Simulation summary

At the r²SCAN level, Ho2RhIn8 (space group #123) (remark: metallic, and in good metals electrons carry most of the heat) shows a bulk over shear modulus of 2.14, a longitudinal sound speed of 3.65 km/s, a transverse sound speed of 1.96 km/s, a mean sound speed of 2.19 km/s, a Debye temperature of 229 K and a minimum lattice thermal conductivity of 0.52 W/(m K).
According to r²SCAN, Zr2VMo3 (space group R-3m) (remark: metallic, and in good metals electrons carry most of the heat) has a bulk over shear modulus of 3.21, a longitudinal sound speed of 5.69 km/s, a transverse sound speed of 2.67 km/s, a mean sound speed of 3.01 km/s, a Debye temperature of 343 K and a minimum lattice thermal conductivity of 0.90 W/(m K).
At the r2SCAN+rVV10 level, Y5BTe4 (space group #79) (remark: metallic, and in good metals electrons carry most of the heat) shows a bulk over shear modulus of 1.68, a longitudinal sound speed of 4.39 km/s, a transverse sound speed of 2.53 km/s, a mean sound speed of 2.81 km/s, a Debye temperature of 277 K and a minimum lattice thermal conductivity of 0.58 W/(m K).
According to r²SCAN, La3AgGa (space group Cmcm) (remark: metallic, and in good metals electrons carry most of the heat) has a bulk over shear modulus of 2.06, a longitudinal sound speed of 3.07 km/s, a transverse sound speed of 1.66 km/s, a mean sound speed of 1.86 km/s, a Debye temperature of 178 K and a minimum lattice thermal conductivity of 0.37 W/(m K).
According to r²SCAN, GaRhS3 (space group #62) has a bulk over shear modulus of 1.92, a longitudinal sound speed of 4.25 km/s, a transverse sound speed of 2.36 km/s, a mean sound speed of 2.62 km/s, a Debye temperature of 284 K and a minimum lattice thermal conductivity of 0.66 W/(m K).
At the r²SCAN level, YNiCu (space group #51) (remark: metallic, and in good metals electrons carry most of the heat) shows a bulk over shear modulus of 4.13, a longitudinal sound speed of 4.39 km/s, a transverse sound speed of 1.88 km/s, a mean sound speed of 2.12 km/s, a Debye temperature of 243 K and a minimum lattice thermal conductivity of 0.67 W/(m K).
According to r²SCAN, KLiSi2O5 (space group #4) has a bulk over shear modulus of 1.27, a longitudinal sound speed of 6.02 km/s, a transverse sound speed of 3.73 km/s, a mean sound speed of 4.11 km/s, a Debye temperature of 519 K and a minimum lattice thermal conductivity of 1.4 W/(m K).
According to r2SCAN+rVV10, SrB2Se6 (space group Cmce) has a bulk over shear modulus of 2.58, a longitudinal sound speed of 3.18 km/s, a transverse sound speed of 1.61 km/s, a mean sound speed of 1.80 km/s, a Debye temperature of 185 K and a minimum lattice thermal conductivity of 0.42 W/(m K).